Compound, System, Functional, Remark, Clamped-ion C33 [GPa]
Mo-doped polar orthorhombic (Pca2_1) Hf0.5Zr0.5O2 with Mo on 12.5% of the cation sites and compensating vacancies on 6.25% of the cation sites, "mechanically free, single Zr14Hf12Mo4O64 SQS, monodomain, long axis as 1, polarization as 3, sign of P taken from the fluorite reference", r2SCAN+rVV10, -, 419
polar orthorhombic (Pca21) Hf0.5Zr0.5O2 with Ce on 6.25% of the cation sites, "(001) film at -3% biaxial strain, one quasi-random Hf15Zr15Ce2O64 cell, single domain, axis 1 the long one and 3 along the polarization as counted from fluorite", r2SCAN+rVV10, -, 456
wurtzite AlN doped with 41.7% Sc on the cation sites, "(0001)-oriented film at +1% biaxial strain, single Al28Sc20N48 special quasirandom structure, monodomain", r2SCAN+rVV10, -, 328
"ZrO2 (polar orthorhombic, No. 29) doped with Ga on 12.5% of cation sites and F on 6.25% of anion sites", "mechanically free, single Zr28Ga4O60F4 SQS, monodomain, long axis as 1, polarization as 3, sign of P taken from the fluorite reference", r2SCAN+rVV10, -, 427
polar orthorhombic (Pca21) ZrO2 with Lu on 6.25% of the cation sites and compensating vacancies on 1.56% of the O sites, "film orientation (001), biaxial strain -2%, alloy model: one Zr30Lu2O63 SQS, domain state: single, tensor axes: 1 = long axis, 3 = P direction from the fluorite reference", r2SCAN+rVV10, -, 436
polar orthorhombic (Pca21) Hf0.5Zr0.5O2 with Cd on 9.38% of the cation sites and compensating vacancies on 4.69% of the O sites, "mechanically free, single Zr15Hf14Cd3O61 SQS, monodomain, long axis as 1, polarization as 3, sign of P taken from the fluorite reference", r2SCAN+rVV10, the polar phase is strongly distorted; a more distorted form of the stress-free polar phase is lower, 432
wurtzite GaN with Ca on 16.7% of the cation sites and Si on 16.7% of the cation sites, "stress-free, one quasi-random Ga32Ca8Si8N48 cell, single domain", r2SCAN+rVV10, -, 412
wurtzite GaN doped with 20.8% B on the cation sites, "fully relaxed, single Ga38B10N48 SQS, single domain", r2SCAN+rVV10, -, 504
polar orthorhombic (Pca21) Hf0.5Zr0.5O2 with Ga on 12.5% of the cation sites and Ta on 12.5% of the cation sites, "stress-free, one quasi-random Hf12Zr12Ga4Ta4O64 cell, single domain, axis 1 the long one and 3 along the polarization as counted from fluorite", r2SCAN+rVV10, -, 454
"ZrO2:Ce (Pca2₁, Ce on 25% of cation sites)", "mechanically free, single Zr24Ce8O64 SQS, monodomain, long axis as 1, polarization as 3, sign of P taken from the fluorite reference", r2SCAN+rVV10, the polar phase is strongly distorted, 412
polar orthorhombic (Pca21) HfO2 with Y on 12.5% of the cation sites and compensating vacancies on 3.12% of the O sites, "film orientation (111), biaxial strain +2%, alloy model: one Hf28Y4O62 SQS, domain state: single, tensor axes: 1 = long axis, 3 = P direction from the fluorite reference", r2SCAN+rVV10, -, 421
polar orthorhombic (Pca21) Hf0.5Zr0.5O2 with In on 12.5% of the cation sites and compensating vacancies on 3.12% of the O sites, "mechanically free, single Hf14Zr14In4O62 SQS, monodomain, long axis as 1, polarization as 3, sign of P taken from the fluorite reference", r2SCAN+rVV10, -, 432
"polar orthorhombic (Pca21) HfO2 with La on 12.5% of the cation sites and compensating vacancies on 3.12% of the O sites, with the dopants clustered on neighbouring sites", "stress-free, Hf28La4O62 cell, single domain, axis 1 the long one and 3 along the polarization as counted from fluorite", r2SCAN+rVV10, the polar phase is strongly distorted, 436
polar orthorhombic (Pca21) Hf0.5Zr0.5O2 with Er on 18.8% of the cation sites and compensating vacancies on 4.69% of the O sites, "stress-free, one quasi-random Hf13Zr13Er6O61 cell, single domain, axis 1 the long one and 3 along the polarization as counted from fluorite", r2SCAN+rVV10, the polar phase is strongly distorted; a more distorted form of the stress-free polar phase is lower, 423
polar orthorhombic (space group No. 29) ZrO2 co-substituted with Ga (6.25% of cation sites) and Sc (6.25% of cation sites) plus compensating O-site vacancies (3.12% of O sites), "mechanically free, single Zr28Ga2Sc2O62 SQS, monodomain, long axis as 1, polarization as 3, sign of P taken from the fluorite reference", r2SCAN+rVV10, the polar phase is strongly distorted, 423
polar orthorhombic (Pca21) ZrO2 with Zn on 3.12% of the cation sites and compensating vacancies on 1.56% of the O sites, "film orientation (001), biaxial strain -2%, alloy model: one Zr31ZnO63 SQS, domain state: single, tensor axes: 1 = long axis, 3 = P direction from the fluorite reference", r2SCAN+rVV10, -, 429
polar orthorhombic (Pca21) ZrO2 with Mg on 9.38% of the cation sites and compensating vacancies on 4.69% of the O sites, "mechanically free, single Zr29Mg3O61 SQS, monodomain, long axis as 1, polarization as 3, sign of P taken from the fluorite reference", r2SCAN+rVV10, a more distorted form of the stress-free polar phase is lower, 422
polar orthorhombic (Pca21) HfO2 with Gd on 6.25% of the cation sites and compensating vacancies on 1.56% of the O sites, "film orientation (001), biaxial strain -3%, alloy model: one Hf30Gd2O63 SQS, domain state: single, tensor axes: 1 = long axis, 3 = P direction from the fluorite reference", r2SCAN+rVV10, -, 470
wurtzite GaN co-doped with Ca (16.7% of cation sites) and Si (16.7% of cation sites), "(0001)-oriented film at -2% biaxial strain, single Ga32Ca8Si8N48 special quasirandom structure, monodomain", r2SCAN+rVV10, -, 440
polar orthorhombic (Pca21) ZrO2 with Gd on 6.25% of the cation sites and compensating vacancies on 1.56% of the O sites, "(111) film at -1% biaxial strain, one quasi-random Zr30Gd2O63 cell, single domain, axis 1 the long one and 3 along the polarization as counted from fluorite", r2SCAN+rVV10, -, 431
polar orthorhombic (space group No. 29) Hf0.5Zr0.5O2 co-substituted with Y (6.25% of cation sites) and Ge (3.12% of cation sites) plus compensating O-site vacancies (1.56% of O sites), "mechanically free, single Zr15Hf14Y2GeO63 SQS, monodomain, long axis as 1, polarization as 3, sign of P taken from the fluorite reference", r2SCAN+rVV10, -, 437
polar orthorhombic (Pca21) ZrO2 with In on 6.25% of the cation sites and compensating vacancies on 1.56% of the O sites, "(001) film at -2% biaxial strain, one quasi-random Zr30In2O63 cell, single domain, axis 1 the long one and 3 along the polarization as counted from fluorite", r2SCAN+rVV10, -, 439
wurtzite GaN doped with 33.3% La on the cation sites, "(0001)-oriented film at -3% biaxial strain, single Ga32La16N48 special quasirandom structure, monodomain", r2SCAN+rVV10, -, 316
"Hf0.5Zr0.5O2:Si (Pca2₁, Si on 9.38% of cation sites)", "mechanically free, single Zr15Hf14Si3O64 SQS, monodomain, long axis as 1, polarization as 3, sign of P taken from the fluorite reference", r2SCAN+rVV10, -, 458
wurtzite Al0.67Sc0.33N with Zn on 8.33% of the cation sites and Hf on 8.33% of the cation sites, "stress-free, one quasi-random Al24Sc16Hf4Zn4N48 cell, single domain", r2SCAN+rVV10, -, 342
"polar orthorhombic ZrO2 (No. 29) with La on 12.5% of cation sites, filling adjacent cation planes perpendicular to the b axis one after another, and compensating vacancies on 3.12% of O sites", "unstressed Zr28La4O62 supercell, single-domain, long axis labelled 1, positive 3 along the polarization relative to the fluorite parent phase", r2SCAN+rVV10, linear only in small strains, 399
polar orthorhombic (Pca21) Hf0.5Zr0.5O2 with Sc on 6.25% of the cation sites and compensating vacancies on 1.56% of the O sites, "film orientation (001), biaxial strain -3%, alloy model: one Hf15Zr15Sc2O63 SQS, domain state: single, tensor axes: 1 = long axis, 3 = P direction from the fluorite reference", r2SCAN+rVV10, -, 462
polar orthorhombic (space group No. 29) ZrO2 co-substituted with Y (6.25% of cation sites) and Si (3.12% of cation sites) plus compensating O-site vacancies (1.56% of O sites), "mechanically free, single Zr29Y2SiO63 SQS, monodomain, long axis as 1, polarization as 3, sign of P taken from the fluorite reference", r2SCAN+rVV10, -, 426